Ag2LuGaSe4 (I-4) by PBE0 -> single-crystal elastic constant C33 65.25 GPa, single-crystal elastic constant C44 15.23 GPa, ν<sub>VRH</sub> 0.387, polycrystalline longitudinal elastic wave velocity v<sub>l</sub> 3.352 km s⁻¹, transverse sound velocity v<sub>t</sub> of the polycrystalline aggregate 1.441 km s⁻¹, Debye temperature from elastic constants 160.7 K
rhombohedral Al<sub>7</sub>P<sub>4</sub>As<sub>3</sub> (R3) by r²SCAN -> electron effective mass m* 0.32 m₀
rhombohedral ordered Cs<sub>0.5</sub>RbNa<sub>1.5</sub>Sb (R-3m) by r²SCAN -> electron effective mass m* 0.16 m₀
tetragonal MgMoAu<sub>2</sub> (P4/mmm) by WC (remark: doubtful) -> mean density of states in a window of roughly ±0.2 eV centred on E<sub>F</sub> 0.520 states/eV per atom